Calculated properties

compound & symmetry & case & method & remark & result \\
\hline
gas-phase abstraction SiH(N(CH3)2)3 + O → Si(N(CH3)2)3 + OH & - & - & PW6B95-D3(BJ) on a saddle from the learned potential OrbMol-v2 & not checked against measurements; DFT didn't confirm this saddle & triplet-path TS energy relative to the isolated reactants (electronic, no ZPE) -29.4 kJ/mol \\
the reaction Cu(Me-amd)* + H* → Cu* + HMe-amd* on Al/Cu-terminated η2-CuAl(001) (axes b < c < a) & - & HMe-amd: N,N'-dimethylacetamidine, Me-amd: N,N'-dimethylacetamidinate & harmonic transition-state theory on RPBE//rev-vdW-DF2 & the saddle is only one stage's, and another may be higher; DFT didn't follow the whole path & 200 °C forward rate constant per site at unit coverages, log10(k/s⁻¹) -3.6; 300 °C forward rate constant per site at unit coverages, log10(k/s⁻¹) -0.8; 400 °C forward rate constant per site at unit coverages, log10(k/s⁻¹) 1.1; lg(k_rev/s⁻¹) at 300 °C, site-normalised, unit coverages 2.4 \\
the reaction Ta(CH3O)4(NH2)* → Ta(CH3O)4* + NH2* on N-terminated ε-TaN(10-11) & - & - & harmonic transition-state theory on r2SCAN+rVV10//rev-vdW-DF2 & the same calculation in rev-vdW-DF2 missed its lab check on barriers; a bond is so stretched that an adsorbate may be little more than its pieces & log10 of the rate constant of the forward reaction in s⁻¹ at 200 °C 6.3; log10 of the rate constant of the forward reaction in s⁻¹ at 300 °C 7.5; log10 of the rate constant of the forward reaction in s⁻¹ at 400 °C 8.4 \\
elementary step Ir(CH2CHCH2)(CO)3* → Ir(CH2CHCH2)(CO)2* + CO* on Ir(211) at an O precoverage of 7.7 nm⁻² & - & in-plane cell area 1.82 nm² & r2SCAN+rVV10//rev-vdW-DF2 & the same calculation in rev-vdW-DF2 missed its lab check on clean surfaces' barriers; the top lies below the separated reactants or products & ETS − E(gas-phase reactant) -3.15 eV \\
non-crystalline In-Ga oxide of metal composition In:Ga = 2:1 & - & Ga atom (bonded to 6 O; 2.57 Å from the defect) at an O vacancy holding two H (charge +2; as one H on metal and a hydroxyl; the missing O was bonded to 2 In and 2 Ga; nearest metals Ga at 1.8 Å, Ga at 1.9 Å, In at 2.7 Å, In at 3.2 Å and Ga at 3.5 Å) & r2SCAN & such values missed their lab check; a learned potential made the glass; includes a lasting rearrangement of the glass & nuclear quadrupole coupling constant C_Q of ⁷¹Ga 5.7 MHz; electric-field-gradient (EFG) asymmetry η 0.43 \\
MoSi2 & P6222 & C40 structure, in tension along [2-1-10], other stresses relaxed & PBEsol & the same calculation in r2SCAN missed its lab check; treated as a metal, though r2SCAN gives it a small gap & ideal tensile strength σ_ideal at the first Cauchy stress maximum 31.3 GPa \\
chlorinated monoclinic HfO2(-111), with 2.3 terminal Cl and 6.9 bridging Cl per nm² & - & one impact of a neutral 50 eV Ar atom, incident along the normal, on a line that passes 0.48 Å from Cl 1.1 Å above the top and 1.72 Å from Hf 0.6 Å below the top, slab at 0 K, depths below the host's highest atom, negative above it & r2SCAN molecular dynamics & one trajectory, not a mean & ΔE_pot(t = 39.7 fs) 12.99 eV; ΔE_pot(t = 92.7 fs) 31.46 eV; ΔE_pot(t = 131.1 fs) 28.52 eV; ΔE_pot(t = 165.2 fs) 23.80 eV; ΔE_pot(t = 201.2 fs) 24.20 eV; ΔE_pot(t = 241.3 fs) 21.62 eV \\
hydroxylated (101) face of α-cristobalite SiO2 with 4.9 OH nm⁻² present as single silanols & - & band of the O-H stretch of weakly hydrogen-bonded OH bonded to Si (the higher in wavenumber of 2 such; one mode per cell) at the reacting site before the step O-HfI3* + NH3 → O-HfI2(NH2)* + HI (earlier: HfI4 binds at O-H and loses I as HI), in-plane cell area of 1.6 nm² & PBEsol & - & average length of the stretching bonds 0.977 Å \\
tetragonal SrTiO3(001) with SrO termination, initially bare, after uptake of 5.0 HBr/nm² & - & removal of one surface atom as SrBr2(g), surface area of 1.21 nm² per cell & rev-vdW-DF2//r2SCAN+rVV10 & not checked against measurements; a rebuilt layer, which a real surface needn't reach; an upper bound & removal energy at the easiest site found, with any ligands taken from the surface 3.44 eV \\
hydroxylated α-Al2O3(1-102) surface with 4.1 terminal and 4.1 bridging OH groups per nm² & - & O atom (in C5H7O2; bonded to C, and to Al of the surface; accepting an H bond from O; O-C 1.28 Å, O-surface Al 1.86 Å) of reacted acetylacetone (enol) (split into C5H7O2 (on Al) and H (on O)), at a coverage of 0.82/nm² & r2SCAN+rVV10 & other products may be lower & length of the hydrogen bond accepted from oxygen, measured between H and the acceptor 2.21 Å; height above the topmost non-hydrogen atom of the adsorbate-free surface 0.2 Å \\
substitutionally W-doped MgZnO2 (Pmc21, 6.25% of Zn sites, 1.3×10²¹ cm⁻³) & - & ordered alloy, periodic array of neutral dopants, at the undoped r2SCAN lattice, site symmetry 1, no spin-orbit coupling & r2SCAN & not checked against measurements; another form is close in energy, and other methods may prefer it & band-center energy of the second-lowest W d level in the majority-spin conduction band, referenced to the VBM 4.70 eV; bottom of the second-lowest W d level in the conduction band in the majority-spin channel, referenced to the valence band maximum 4.57 eV; second-lowest majority-spin W d CB-level top, E − E_VBM 4.96 eV; tungsten (W) d level filling, second-lowest majority-spin level in the conduction band 0.0 %; W character of the second-lowest majority-spin W d resonance in the conduction band 48 % \\
amorphous Ga-Zn oxide (Ga:Zn = 2:1) & - & O atom (bonded to 2 Ga and 1 Zn; 2.49 Å from the defect) at interstitial H (charge -1; as a hydroxyl; nearest metals Ga at 2.4 Å, Zn at 2.6 Å, Zn at 2.7 Å, Zn at 3.1 Å and Ga at 3.2 Å) & r2SCAN & not checked against measurements; a learned potential made the glass; metals trap two of the electrons; without the cell's charged background, about 0.2 eV higher per unit of positive charge; with the core hole its sign may differ & initial-state ΔBE(O 1s) vs. the O mean in the defect-free film -0.04 eV; ΔEB(O 1s, initial state) with respect to the same site in the defect-free cell -0.09 eV \\
interstitial Ga atom in the vicinity of the a-HfO2/a-InGaZn4O7 interface & - & on the a-HfO2 side, 0.1 Å from interface 2, bonds to O: 5 at charge +3, 5 at charge +1 & r2SCAN & one site in one model; a metastable level in HSE06; the same calculation in HSE06 missed its lab check & E(+2/+1) − EV, with EV of amorphous InGaZn4O7 1.30 eV \\
Rh & Fm-3m & randomly placed Cl atoms on Rh sites, 2.9 per 100 lattice sites & PBEsol & - & d_min(Cl–Cl) 2.82 Å; minimum Cl–Rh nearest-neighbor distance 2.26 Å; d_min(Rh–Rh) 2.57 Å \\
monoclinic ZrO2, space group P21/c, doped with holmium (12.5% of cation sites) and containing 3.12% compensating oxygen vacancies & - & no applied stress, one SQS realization with cell contents Zr28Ho4O62 & HSE06 & - & mean static relative permittivity at constant strain 19.1; minimum principal static dielectric constant (clamped, constant strain) 16.7; intermediate principal value of the clamped static dielectric tensor 19.5; highest principal component of the static clamped-strain permittivity 21.1 \\
trigonal tellurium & No. 152 & Mn_i & HSE06 & a lower state may be missing; a further charge may be stable; this method missed its lab check & max. stable charge state q 2 e; lowest stable charge state q 0.00 e \\
H-covered Ge(001)-2×1, strained by −1.5% in its plane & - & reaction H* + H* → H2(g) (recombinative desorption) with one atom from each of two neighbouring top atoms that aren't dimerised (GeH-H and GeH-H), 2.48 nm² cell & RPBE//r2SCAN+rVV10 & r2SCAN+rVV10 missed its lab check on barriers; a lower path may exist & activation energy of the reverse step, largest rise from a minimum to a saddle 2.20 eV \\
cubic diamond (carbon) & - & nearest-neighbor Be_C–O_C pair, charge -1, spin 1/2, about Cs symmetry, nucleus: O with 2 C at 1.45 Å and 1 Be at 1.62 Å, part of the defect, 2.07 Å from the atom with the most spin & r2SCAN on HSE06 geometries & in a test radical the isotropic part was over 25% off the all-electron value & ¹⁷O isotropic hyperfine coupling constant -176 MHz; ¹⁷O dipolar hyperfine coupling T (A∥ = a_iso + 2T) -14.2 MHz \\
the gas-phase dissociation Hf(OMe)3(OSiMe3)⁺ → Hf(OMe)2(OSiMe3)⁺ (rearranged) + OCH3 & - & - & ωB97M-V//ωB97X-D3(BJ) & not checked against measurements & energy of dissociation at 0 K 1.87 eV \\
pristine (0001) facet of β-phase Si3N4 & - & N atom (in C8H21N2Si; bonded to 2 C and Si, and to Si of the surface) of reacted SiH2(NEt2)2 (split into C8H21N2Si (on N and Si) and H (on Si)), at a coverage of 0.67/nm² & r2SCAN on r2SCAN+rVV10 geometries & the surface is metastable, as it has a lower form; other products may be lower & ground-state partial charge on N from Bader analysis -1.60 e; Bader charge of N with the core hole (hole charge included) -1.38 e; increase in the adsorbate's Bader electron population with the core hole (an overestimate of the charge transfer) 0.21 \\
first transition state in the aqueous cleavage of the Si-Si bond of SiF-Si at a corner of a ten-atom cage cut from silicon and capped with H, as on a (111) face (a cluster model of silicon) by HF with H3O⁺ & - & 3 further explicit waters, etchant at 1 mol/L, its parts already together, associative path; at this point: Si-F forms and H transfer & B3LYP-D4/C-PCM & - & interatomic distance r(Si-Si) for the bond to the departing group 2.434 Å; imaginary frequency magnitude 100 cm⁻¹; Si-F distance (forming bond) 2.002 Å; angle between the forming bond and the leaving-group bond 171 ° \\
bare silicon (001) surface with a 2×1 reconstruction & - & band of the Si-H stretch of SiH2 bonded to Ge and Si (one mode per cell) at the reacting site after the step Si2H6(g) → Si2H5* + H* (at the two atoms of one dimer (bare Si and bare Ge)), in-plane cell area of 2.4 nm² & r2SCAN+rVV10 & not checked against measurements; the product may have lower forms & out-of-plane IR intensity per cell 6.4 km/mol \\
Si impurity at the Ru(0001)/Ti(0001) CSL interface & - & solute coverage 1 atom per 1.01 nm², 16:13 coincidence cell, 13.9° rotation, Ti strained 2.2% and 2.2% & PBEsol & the same calculation in r2SCAN missed its lab check; an idealized interface, with no sites tried inside the Ti; a lower structure may exist; the conductor would break within itself first & Rice-Wang embrittlement energy per solute atom, signed negative for embrittlers and positive for cohesion enhancers, solute ending up on the Ru fracture surface -0.59 eV \\
bare (0001)-oriented ruthenium surface & - & O atom (bonded to H and C, and to Ru of the surface) of intact adsorbed tBuOH, at a coverage of 0.99/nm² & r2SCAN ΔSCF on r2SCAN+rVV10 geometries & not checked against measurements & core-level O 1s binding-energy shift (relative to O bonded to H and C in gaseous tBuOH, after adding the adsorbate-free surface's work function) -0.48 eV; initial-state part of the O 1s shift (relative to O bonded to H and C in gaseous tBuOH, after adding the adsorbate-free surface's work function) 2.59 eV; final-state (screening) part of the O 1s shift (relative to O bonded to H and C in gaseous tBuOH, after adding the adsorbate-free surface's work function) -3.07 eV \\